Simulation summary

crystal	case	method	remark	result
Si(110) surface with its remaining dangling bonds terminated by H	reaction SiH2Cl* → SiH* + HCl(g) (elimination from an adsorbed fragment; the group's Cl leaves with one of its own H atoms) at two bonded surface atoms (Ge-SiH2Cl and Ge-H), 1.25 nm² slab cell	transition-state theory on rev-vdW-DF2//r2SCAN+rVV10	not checked against measurements; the products lie above the transition state	log₁₀ of the first-order rate constant for barrier crossing at 400 °C, in s⁻¹ -4.3; log₁₀ of the first-order rate constant for barrier crossing at 600 °C, in s⁻¹ -0.2; log₁₀ of the first-order rate constant for barrier crossing at 800 °C, in s⁻¹ 2.4; log₁₀ of the first-order rate constant for barrier crossing at 1000 °C, in s⁻¹ 4.2
bare alpha-Al2O3(0001)	ligand transfer O* + NbCl5 → O-NbCl4* + Cl*, which hands Cl to a top Al atom (originally bonded to 3 O), lateral cell area of 1.37 nm²	transition-state theory on r2SCAN+rVV10	not checked against measurements; a higher saddle may lie on the way	common logarithm of the elementary-step rate constant in s⁻¹ at 150 °C, referenced to the adsorbed state 11.8; common logarithm of the elementary-step rate constant in s⁻¹ at 250 °C, referenced to the adsorbed state 12.0; common logarithm of the elementary-step rate constant in s⁻¹ at 350 °C, referenced to the adsorbed state 12.1
Ge(001) 2×1 surface without co-adsorbates	reaction BH* → B* + H* (decomposition of an adsorbed fragment; the group's H moves to a surface Ge atom that is bonded to its site) bridging neighbouring atoms of two dimers in one row (Ge and Ge), 2.56 nm² slab cell	transition-state theory on RPBE//r2SCAN+rVV10	r2SCAN+rVV10 missed its lab check on barriers; a higher saddle may lie on the way; other bonds change too; the surface rearranged as it relaxed	log₁₀ of the first-order rate constant for barrier crossing at 300 °C, in s⁻¹ -2.5; log₁₀ of the first-order rate constant for barrier crossing at 400 °C, in s⁻¹ -0.2; log₁₀ of the first-order rate constant for barrier crossing at 500 °C, in s⁻¹ 1.6
otherwise unpassivated AlN(11-20) surface	reaction H* + H* → H2(g) (recombinative desorption) at two bonded surface atoms (Al-H and N-H), 1.07 nm² slab cell	transition-state theory on HSE06-D3(BJ)//r2SCAN+rVV10	r2SCAN+rVV10 missed its lab check on barriers	log₁₀ of the first-order rate constant for barrier crossing at 1100 °C, in s⁻¹ 7.6; log₁₀ of the first-order rate constant for barrier crossing at 1350 °C, in s⁻¹ 8.4; log₁₀ of the first-order rate constant for barrier crossing at 1600 °C, in s⁻¹ 9.0
W(110) bearing 5.3 terrace Cl per nm²	etch step *WOCl3 + *Cl → WOCl4(g) (the W is an adatom, and takes Cl from the terrace), lateral cell area of 1.13 nm²	transition-state theory on RPBE//r2SCAN+rVV10	not checked against measurements; the products lie above the transition state	log10 of the barrier-crossing rate constant in s⁻¹ at 25 °C 3.1; log10 of the barrier-crossing rate constant in s⁻¹ at 250 °C 7.2; log10 of the barrier-crossing rate constant in s⁻¹ at 600 °C 9.4
Si(111), with one H on each top Si atom	etch step (*Si)SiH2Cl + HF(g) + H2O(g) → *SiH + H2O(g) + SiH2ClF(g) (HF breaking the last Si-Si back bond, with H2O as the proton's relay), 1.15 nm² cell	transition-state theory on rev-vdW-DF2//r2SCAN+rVV10	r2SCAN+rVV10 missed its lab check on barriers	decadic logarithm of the barrier-crossing rate constant in s⁻¹ from the adsorbed state at 25 °C -8.1; decadic logarithm of the barrier-crossing rate constant in s⁻¹ from the adsorbed state at 250 °C -0.3; decadic logarithm of the barrier-crossing rate constant in s⁻¹ from the adsorbed state at 600 °C 3.7
α-cristobalite SiO2(101) terminated by 4.9 non-geminal single silanol groups per nm²	reaction O-Si(OEt)3* → O-Si(OH)(OEt)2* + CH2=CH2 (alkene elimination; following O-H* + Si(OEt)4 → O-Si(OEt)3* + EtOH; the grafted Si is bonded to one O of the surface), 1.63 nm² slab cell	transition-state theory on r2SCAN+rVV10	not checked against measurements	log₁₀ of the first-order rate constant for barrier crossing at 100 °C, in s⁻¹ -13.0; log₁₀ of the first-order rate constant for barrier crossing at 200 °C, in s⁻¹ -7.6; log₁₀ of the first-order rate constant for barrier crossing at 300 °C, in s⁻¹ -4.0; log₁₀ of the first-order rate constant for barrier crossing at 400 °C, in s⁻¹ -1.5
clean Si(001)-(2×1) with one subsurface As atom just below the reaction site	reaction Si2H6(g) → Si2H5* + H* (dissociative adsorption) at the two atoms of one dimer (bare Si and bare Si), 2.36 nm² slab cell	transition-state theory on r2SCAN+rVV10	this method missed its lab check on barriers; a lower path may exist	log k (base 10, s⁻¹) referenced to the adsorbed state, T = 800 °C 10.3; log k (base 10, s⁻¹) referenced to the adsorbed state, T = 1000 °C 10.7
otherwise clean InP(001) with the (2×4) mixed-dimer reconstruction	reaction AsH2C(CH3)3(g) + CH3* → AsHC(CH3)3* + CH4(g) (exchange with a surface group; the molecule's H atom bonds to the surface group's C atom, and the rest of the molecule stays on the surface) at a surface In atom, neighbouring P atom carrying H, lateral cell area 2.77 nm²	transition-state theory on r2SCAN+rVV10	not checked against measurements; a higher saddle may lie on the way; the barrier may be largely the molecule's release from another site	log k (base 10, s⁻¹) referenced to the adsorbed state, T = 400 °C -0.1; log k (base 10, s⁻¹) referenced to the adsorbed state, T = 550 °C 2.1; log k (base 10, s⁻¹) referenced to the adsorbed state, T = 700 °C 3.7
clean Si(001)-(2×1) with one subsurface Ga atom just below the reaction site	reaction SiH2Cl2(g) → SiHCl2* + H* (dissociative adsorption) at the two atoms of one dimer (bare Si and bare Si), 2.36 nm² slab cell	transition-state theory on HSE06-D3(BJ)//r2SCAN+rVV10	r2SCAN+rVV10 missed its lab check on barriers	log k (base 10, s⁻¹) referenced to the adsorbed state, T = 800 °C 11.3; log k (base 10, s⁻¹) referenced to the adsorbed state, T = 1000 °C 11.4
adsorbate-free GaN(11-20)	reaction Be (adatom) + Ga (top layer) → Be (top layer) + Ga (adatom) (an adatom's exchange into the top layer), 1.14 nm² slab cell	transition-state theory on HSE06-D3(BJ)//r2SCAN+rVV10	not checked against measurements	log₁₀ of the first-order rate constant for barrier crossing at 700 °C, in s⁻¹ 9.3; log₁₀ of the first-order rate constant for barrier crossing at 900 °C, in s⁻¹ 9.9; log₁₀ of the first-order rate constant for barrier crossing at 1100 °C, in s⁻¹ 10.4
Mo(110) clean surface	reaction N2H4 → NHNH2* + H* (dissociative adsorption), 1.12 nm² slab cell	transition-state theory on RPBE//r2SCAN+rVV10	r2SCAN+rVV10 missed its lab check on barriers	log k (base 10, s⁻¹) referenced to the adsorbed state, T = 100 °C 5.6; log k (base 10, s⁻¹) referenced to the adsorbed state, T = 200 °C 7.1; log k (base 10, s⁻¹) referenced to the adsorbed state, T = 300 °C 8.1; log k (base 10, s⁻¹) referenced to the adsorbed state, T = 400 °C 8.8
H/In0.25Ga0.75N(0001)	reaction Mg(C5H5)2(g) + H* → MgC5H5* + C5H6(g) (exchange with a surface group; the molecule's C atom bonds to the surface group's H atom, and the rest of the molecule stays on the surface) at a surface Ga atom, θ(H) = 3/4, in-plane cell area 1.11 nm²	transition-state theory on ωB97M-V//r2SCAN+rVV10	not checked against measurements; one random arrangement of the alloy; the products lie above the transition state	log₁₀ of the first-order rate constant for crossing the barrier from an intermediate, in s⁻¹, at 700 °C 4.5; log₁₀ of the first-order rate constant for crossing the barrier from an intermediate, in s⁻¹, at 900 °C 6.0; log₁₀ of the first-order rate constant for crossing the barrier from an intermediate, in s⁻¹, at 1100 °C 7.0
Si(001) 2×1 surface without co-adsorbates	reaction Cl* + H* → HCl(g) (recombinative desorption) at the two atoms of one dimer (Si-Cl and C-H), 2.36 nm² slab cell	transition-state theory on HSE06-D3(BJ)//r2SCAN+rVV10	r2SCAN+rVV10 missed its lab check on barriers; the products lie above the transition state	log₁₀ of the first-order rate constant for barrier crossing at 400 °C, in s⁻¹ -7.8; log₁₀ of the first-order rate constant for barrier crossing at 600 °C, in s⁻¹ -2.8; log₁₀ of the first-order rate constant for barrier crossing at 800 °C, in s⁻¹ 0.4; log₁₀ of the first-order rate constant for barrier crossing at 1000 °C, in s⁻¹ 2.5
hydroxylated β-Ga2O3(010) surface (5.8 terminal OH nm⁻², 5.8 bridging OH nm⁻²)	reaction O-GaMe2* → O-Ga(CH2)* + CH4 (hydrogen transfer between ligands; following O-H* + GaMe3 → O-GaMe2* + CH4; the grafted Ga is bonded to one O and one OH of the surface), 1.37 nm² slab cell	transition-state theory on HSE06-D3(BJ)//r2SCAN+rVV10	not checked against measurements; a lower path may exist; other bonds change too	log₁₀ of the first-order rate constant for barrier crossing at 100 °C, in s⁻¹ -23.7; log₁₀ of the first-order rate constant for barrier crossing at 200 °C, in s⁻¹ -15.9; log₁₀ of the first-order rate constant for barrier crossing at 300 °C, in s⁻¹ -10.8; log₁₀ of the first-order rate constant for barrier crossing at 400 °C, in s⁻¹ -7.2
clean AlAs(110)	reaction Bi (adatom) + As (top layer) → Bi (top layer) + As (adatom) (an adatom's exchange into the top layer), 1.36 nm² cell	transition-state theory on HSE06-D3(BJ)//r2SCAN+rVV10	not checked against measurements; a lower path may exist	log₁₀ of the first-order rate constant for barrier crossing at 400 °C, in s⁻¹ -0.5; log₁₀ of the first-order rate constant for barrier crossing at 550 °C, in s⁻¹ 1.8; log₁₀ of the first-order rate constant for barrier crossing at 700 °C, in s⁻¹ 3.5
clean Si(001)-(2×1) surface, εxx = εyy = +1.5%	reaction Sn (second layer) + Si (top layer) → Sn (top layer) + Si (second layer) (direct exchange between the top two layers; the two bonded atoms swap places directly, with no adatom or vacancy to help), 2.44 nm² slab cell	transition-state theory on RPBE//r2SCAN+rVV10	not checked against measurements; a bare dimer is flat rather than buckled in some state; on this stretched face a flat dimer may be lower	log₁₀ of the first-order rate constant for barrier crossing at 400 °C, in s⁻¹ 5.7; log₁₀ of the first-order rate constant for barrier crossing at 600 °C, in s⁻¹ 7.5; log₁₀ of the first-order rate constant for barrier crossing at 800 °C, in s⁻¹ 8.5; log₁₀ of the first-order rate constant for barrier crossing at 1000 °C, in s⁻¹ 9.3
hydroxylated monoclinic HfO2(-111) with 2.3 terminal and 2.3 bridging OH/nm²	reaction O-H* + TaCl5 → O-TaCl4* + HCl (first ligand exchange), 1.31 nm² slab cell	transition-state theory on rev-vdW-DF2//r2SCAN+rVV10	r2SCAN+rVV10 missed its lab check on barriers; other bonds change too; the products lie above the transition state; the saddle may be that of another motion	log k (base 10, s⁻¹) referenced to the adsorbed state, T = 100 °C -0.5; log k (base 10, s⁻¹) referenced to the adsorbed state, T = 200 °C 2.4; log k (base 10, s⁻¹) referenced to the adsorbed state, T = 300 °C 4.3; log k (base 10, s⁻¹) referenced to the adsorbed state, T = 400 °C 5.7
hydroxylated m-ZrO2(-111) with 4.5 bridging OH groups per nm²	reaction O-Hf(NMe2)3* + H2O → O-Hf(NMe2)2(OH)* + HNMe2 (co-reactant's ligand exchange; following O-H* + Hf(NMe2)4 → O-Hf(NMe2)3* + HNMe2; the grafted Hf is bonded to two O of the surface), 1.33 nm² slab cell	transition-state theory on rev-vdW-DF2//r2SCAN+rVV10	r2SCAN+rVV10 missed its lab check on barriers; the barrier may be largely the molecule's release from another site	log k (base 10, s⁻¹) referenced to the adsorbed state, T = 400 °C 4.3
otherwise clean GaAs(001)-β2(2×4)	reaction Cl* + H* → HCl(g) (recombinative desorption) at a threefold atom at the trench's edge and the dimer atom that it bears (Ga-Cl and As-H), 2.55 nm² cell	transition-state theory on ωB97M-V//r2SCAN+rVV10	r2SCAN+rVV10 missed its lab check on barriers; the products lie above the transition state	log₁₀ of the first-order rate constant for barrier crossing at 400 °C, in s⁻¹ 2.0; log₁₀ of the first-order rate constant for barrier crossing at 550 °C, in s⁻¹ 4.0; log₁₀ of the first-order rate constant for barrier crossing at 700 °C, in s⁻¹ 5.4
Rh(111) bearing 1.0 terrace Cl per nm²	etch step *RhCl2 + *Cl → RhCl3(g) (the Rh is an adatom, and takes Cl from the terrace), lateral cell area of 0.99 nm²	transition-state theory on r2SCAN+rVV10	not checked against measurements; a higher saddle may lie on the way; r2SCAN+rVV10's magnetism here may be an artefact; the products lie above the transition state	log10 of the barrier-crossing rate constant in s⁻¹ at 25 °C 5.6; log10 of the barrier-crossing rate constant in s⁻¹ at 250 °C 8.7; log10 of the barrier-crossing rate constant in s⁻¹ at 600 °C 10.3
adsorbate-free InP(110)	reaction Bi (adatom) + P (top layer) → Bi (top layer) + P (adatom) (an adatom's exchange into the top layer), 1.47 nm² slab cell	transition-state theory on r2SCAN+rVV10	not checked against measurements; a lower path may exist	log₁₀ of the first-order rate constant for barrier crossing at 400 °C, in s⁻¹ 1.6; log₁₀ of the first-order rate constant for barrier crossing at 550 °C, in s⁻¹ 3.6; log₁₀ of the first-order rate constant for barrier crossing at 700 °C, in s⁻¹ 4.9
clean Si(001)-(2×1) surface, εxx = εyy = −3.0%	reaction Sb (second layer) + Si (top layer) → Sb (top layer) + Si (second layer) (direct exchange between the top two layers; the two bonded atoms swap places directly, with no adatom or vacancy to help), 2.22 nm² slab cell	transition-state theory on rev-vdW-DF2//r2SCAN+rVV10	not checked against measurements	log₁₀ of the first-order rate constant for barrier crossing at 400 °C, in s⁻¹ 10.6; log₁₀ of the first-order rate constant for barrier crossing at 600 °C, in s⁻¹ 11.2; log₁₀ of the first-order rate constant for barrier crossing at 800 °C, in s⁻¹ 11.6; log₁₀ of the first-order rate constant for barrier crossing at 1000 °C, in s⁻¹ 11.8
HfF4 (100)	ligand transfer F* + Ga(NMe2)3 → NMe2* + GaF(NMe2)2, which hands NMe2 to a top Hf atom (originally bonded to 6 F), lateral cell area of 1.52 nm²	transition-state theory on ωB97M-V//r2SCAN+rVV10	r2SCAN+rVV10 missed its lab check on barriers; a higher saddle may lie on the way; a lower path may exist; the products lie above the transition state	common logarithm of the elementary-step rate constant in s⁻¹ at 150 °C, referenced to the adsorbed state 2.7; common logarithm of the elementary-step rate constant in s⁻¹ at 250 °C, referenced to the adsorbed state 4.5; common logarithm of the elementary-step rate constant in s⁻¹ at 350 °C, referenced to the adsorbed state 5.7
amorphous Si3N4 with 4.3 F and 4.3 NH per nm²	etch step (*N)SiF3 + HF(g) + NH3(g) → *NH + NH3(g) + SiF4(g) (HF breaking the last Si-N back bond, with NH3 as the proton's relay; once the site has reacted with 2 HF), at the Si that starts bonded to F at 1.57, F at 1.58, F at 1.58 and N at 1.67 Å, whose 1.67 Å bond breaks, 1.16 nm² cell	transition-state theory on HSE06-D3(BJ)//r2SCAN+rVV10	r2SCAN+rVV10 missed its lab check on barriers; its edge-sharing tetrahedra may be unusually reactive; one patch of a glass that a learned potential made; one site of one small amorphous model; the products lie above the transition state; the surface is metastable, as it has a lower form	decadic logarithm of the barrier-crossing rate constant in s⁻¹ from the adsorbed state at 25 °C 0.7; decadic logarithm of the barrier-crossing rate constant in s⁻¹ from the adsorbed state at 250 °C 5.1; decadic logarithm of the barrier-crossing rate constant in s⁻¹ from the adsorbed state at 600 °C 7.4
H-covered Si0.75Ge0.25(001)-2×1, strained to the lattice of Si (−1.0%)	reaction H* + H* → H2(g) (recombinative desorption) at neighbouring atoms of two dimers in one row (Si-H and Si-H), 2.36 nm² cell	transition-state theory on rev-vdW-DF2//r2SCAN+rVV10	r2SCAN+rVV10 missed its lab check on barriers; one random arrangement of the alloy	log₁₀ of the first-order rate constant for barrier crossing at 400 °C, in s⁻¹ -1.2; log₁₀ of the first-order rate constant for barrier crossing at 600 °C, in s⁻¹ 2.4; log₁₀ of the first-order rate constant for barrier crossing at 800 °C, in s⁻¹ 4.6; log₁₀ of the first-order rate constant for barrier crossing at 1000 °C, in s⁻¹ 6.2
adsorbate-free GaSb(110)	reaction Zn (adatom) + Ga (top layer) → Zn (top layer) + Ga (adatom) (an adatom's exchange into the top layer), 1.58 nm² slab cell	transition-state theory on RPBE//r2SCAN+rVV10	not checked against measurements	log₁₀ of the first-order rate constant for barrier crossing at 400 °C, in s⁻¹ 6.6; log₁₀ of the first-order rate constant for barrier crossing at 550 °C, in s⁻¹ 7.7; log₁₀ of the first-order rate constant for barrier crossing at 700 °C, in s⁻¹ 8.5
bare (101) face of anatase-phase TiO2	reaction MoO2Cl* → MoO2* + Cl* (further dissociation; following MoO2Cl2 → MoO2Cl* + Cl*; the grafted Mo is bonded to two O of the surface), 1.16 nm² slab cell	transition-state theory on r2SCAN+rVV10	not checked against measurements	log₁₀ of the first-order rate constant for barrier crossing at 100 °C, in s⁻¹ -0.5; log₁₀ of the first-order rate constant for barrier crossing at 200 °C, in s⁻¹ 2.2; log₁₀ of the first-order rate constant for barrier crossing at 300 °C, in s⁻¹ 3.9; log₁₀ of the first-order rate constant for barrier crossing at 400 °C, in s⁻¹ 5.1
clean Si(001)-2×1 with a single P atom at the nearest non-bonded equivalent surface site	reaction PH3(g) → PH2* + H* (dissociative adsorption) at the two atoms of one dimer (bare Si and bare Si), 2.36 nm² slab cell	transition-state theory on r2SCAN+rVV10	this method missed its lab check on barriers; the adsorbed state is at another site	log k (base 10, s⁻¹) referenced to the adsorbed state, T = 400 °C 7.3; log k (base 10, s⁻¹) referenced to the adsorbed state, T = 600 °C 8.5; log k (base 10, s⁻¹) referenced to the adsorbed state, T = 800 °C 9.3; log k (base 10, s⁻¹) referenced to the adsorbed state, T = 1000 °C 9.8
adsorbate-free As-terminated Si(001) surface with 2×1 periodicity	reaction Sb (adatom) + As (top layer) → Sb (top layer) + As (adatom) (an adatom's exchange into the top layer), 2.36 nm² slab cell	transition-state theory on r2SCAN+rVV10	not checked against measurements; a lower path may exist	log₁₀ of the first-order rate constant for barrier crossing at 400 °C, in s⁻¹ 1.1; log₁₀ of the first-order rate constant for barrier crossing at 600 °C, in s⁻¹ 3.8; log₁₀ of the first-order rate constant for barrier crossing at 800 °C, in s⁻¹ 5.5; log₁₀ of the first-order rate constant for barrier crossing at 1000 °C, in s⁻¹ 6.7